First-principles data

We ran SevenNet-0 (machine-learned potential) on Cd2Zn3Se5 in I-4m2 (+2.4% biaxial strain in the (001) plane) and found that its E<sub>strained</sub> − E<sub>unstrained</sub> is 4.571 meV per atom and its avg. in-plane stress (+ = tension) is 1.180 GPa.
When Zn<sub>2</sub>WMoN<sub>4</sub> in P-6m2, no. 187 is calculated with SCAN+rVV10, the effective mass of electrons is 0.49 m0.
We ran r2SCAN+rVV10 on Pb5Se2I6 in C2/m and found that its effective mass of electrons is 0.45 m0.
When Hf<sub>2</sub>MnNi<sub>3</sub> in R-3m, no. 166 (spins up-up-down-down) is calculated with PBEsol, the net spin moment is 0.00 Bohr magnetons per atom.
We ran HSE06 on Pb<sub>3</sub>GeO<sub>5</sub> in P-43m, no. 215 and found that its computed band gap E<sub>g</sub> is 2.46 eV.
We ran r2SCAN on InGa<sub>2</sub> in I4/mmm, no. 139 (on the lattice of InSn2) and found that its C<sub>44</sub> is -8.35 GPa.
When Mg5PdIn2 in I4/mmm (+0.5% biaxial strain in the (001) plane) is calculated with HSE06 (remark: doubtful), the DOS near E<sub>F</sub> (about ±0.2 eV) is 0.356 states/eV per atom.
We ran HSE06 on CuSi in F-43m, no. 216 (remark: doubtful: it includes the strain energy of another functional's geometry) and found that its ΔE<sub>f</sub> is 0.83 eV atom⁻¹.
We ran r2SCAN+rVV10 on TaNbVWTe<sub>8</sub> in Cm, no. 8 and found that its net spin moment is 0.14 Bohr magnetons per atom.
We ran PBEsol on MnZn<sub>12</sub> in Im-3, no. 204 and found that its softest optical mode frequency at q = 0 (negative if unstable) is 62.19 cm-1.
When SrCaTe4 in P4/nbm is calculated with PBEsol, the C<sub>44</sub> is 22.46 GPa, the VRH Poisson's ratio is 0.265, the longitudinal acoustic velocity (polycrystalline average) is 3.491 km s⁻¹, the transverse acoustic velocity v<sub>T</sub> in polycrystalline form is 1.976 km s⁻¹ and the elastic Debye temperature θ<sub>D</sub> is 206.7 K.
We ran MACE-MPA-0 (machine-learned potential) on BaAu<sub>2</sub>AlGa in Pmm2, no. 25 and found that its V/N is 23.5 Å^3/atom.
We ran PET-OMat-S (machine-learned potential) on ordered MnSe<sub>0.5</sub>Te<sub>0.5</sub> in Pmmn, no. 59 (remark: not the ground state) and found that its V/N is 21.8 Å^3/atom.
When BeHg<sub>2</sub>Te<sub>2</sub>Se in Cm, no. 8 is calculated with PBEsol (remark: without LO-TO splitting), the highest-frequency Γ mode without LO–TO splitting is 466 cm-1.
We ran PBEsol on BaCaTi<sub>2</sub>O<sub>6</sub> in Amm2, no. 38 (+3% biaxial strain in the (010) plane, other dimensions held) and found that its effective mass of electrons is 0.88 m0.
When LiBa<sub>2</sub>AgAs<sub>2</sub> in P-6m2, no. 187 is calculated with PBEsol, the density is 5.635 g/cm3, the mean nearest-neighbour distance is 2.904 Å, the unit-cell edge length a is 4.575 Å, the c lattice constant is 8.770 Å and the average nearest-neighbor distance at the 3-coordinate Ag site is 2.641 Å.
When ordered Sn<sub>0.5</sub>Ge<sub>2.5</sub>C in Pmm2, no. 25 is calculated with PET-OMat-S (machine-learned potential), the elastic Debye temperature θ<sub>D</sub> is 392.0 K.
We ran PBEsol on zinc antimonate in P-31m, no. 162 and found that its bulk modulus B is 137 GPa.
When W<sub>3</sub>VS<sub>7</sub>Te in P3m1, no. 156 (spins ferromagnetic) is calculated with TM, the net spin moment is 0.07 Bohr magnetons per atom.
When Al<sub>6</sub>BSb<sub>7</sub> in R3m, no. 160 is calculated with PET-OMat-S (machine-learned potential) (remark: without LO-TO splitting), the highest-frequency Γ mode without LO–TO splitting is 522 cm-1.
We ran PBEsol on SrCo<sub>2</sub>O<sub>3</sub> in Cmmm, no. 65 and found that its DOS near E<sub>F</sub> (about ±0.2 eV) is 0.856 states/eV per atom and its spin polarization P close to the Fermi level is -73.77 %.
When Hf<sub>3</sub>Ru<sub>4</sub>Sb in R-3m, no. 166 is calculated with BEEF-vdW, the ΔE<sub>f</sub> is -0.65 eV atom⁻¹.
When K<sub>2</sub>GeBr<sub>6</sub> in I4/m, no. 87 is calculated with HSE06, the computed lowest direct bandgap is 2.055 eV.
We ran MACE-MPA-0 (machine-learned potential) on Cu2ZnTiTe4 in Aem2 and found that its softest optical mode frequency at q = 0 (negative if unstable) is 33.71 cm-1.